* ordered Mg₀.₂₅Cd₀.₇₅Te (P3m1): B3PW91 calculated Eg^dir 2.105 eV
* TiSi₅C₆ (P3m1): HSE06 calculated Eg^dir 1.977 eV
* Ba2RhVO6 (Fm-3m), on the lattice of Ba2RhNbO6: PBEsol (remark: doubtful: the gap is so narrow that the bands may be crossed or inverted) calculated Eg^dir 0.138 eV
* ordered AlAs₀.₅Sb₀.₅ (R3m), uniaxially strained by +3% along [0001], zero transverse strain: r²SCAN+D3(BJ) calculated Eg^dir 0.775 eV